DFT results

Compound	Symmetry	System	Functional	Remark	Result
Sr2ZnAl7	P-4m2, #115	-	PBEsol	doubtful	phonon-limited electrical resistivity ρc at 300 K 75.93 micro-ohm cm
BaMgZn	P4/nmm, #129	on the lattice of BaMgAu	r²SCAN	doubtful	phonon-limited electrical resistivity ρc at 300 K 133.8 micro-ohm cm
HfScB4	P6/mmm, #191	1 + 1 superlattice	r²SCAN	doubtful: two programs disagree under PBEsol	phonon-limited electrical resistivity ρc at 300 K 8.031 micro-ohm cm
YScCTe	P-6m2	on the lattice of YScCSe	PBEsol	doubtful	phonon-limited electrical resistivity ρc at 300 K 92.61 micro-ohm cm
LaPtBN	P4/nmm, #129	-	r²SCAN	-	phonon-limited electrical resistivity ρc at 300 K 31.00 micro-ohm cm
W3MoAl2C2	P3m1, #156	on the lattice of Nb3MoAl2C2	r²SCAN	doubtful	phonon-limited electrical resistivity ρc at 300 K 120.0 micro-ohm cm
ZrTiB4	P6/mmm, #191	-	PBEsol	doubtful: two programs disagree under PBEsol	phonon-limited electrical resistivity ρc at 300 K 7.524 micro-ohm cm
Ag2Ni3In	R-3m	-	r²SCAN	-	phonon-limited electrical resistivity ρc at 300 K 25.11 micro-ohm cm; EPC constant λ 0.326; electron mean free path λ (300 K) 5.222 nm
NbW4VC6	P-6m2, #187	-	PBEsol	doubtful	phonon-limited electrical resistivity ρc at 300 K 101.3 micro-ohm cm; EPC constant λ 0.405
Ta3Nb2CN4	P3m1, #156	-	PBEsol	doubtful	phonon-limited electrical resistivity ρc at 300 K 108.8 micro-ohm cm
Sc4N2SbTe	P-6m2, #187	-	r²SCAN	doubtful	phonon-limited electrical resistivity ρc at 300 K 355.2 micro-ohm cm
In3NPSb	P3m1, #156	-	PBEsol	doubtful	phonon-limited electrical resistivity ρc at 300 K 220.0 micro-ohm cm; EPC constant λ 0.456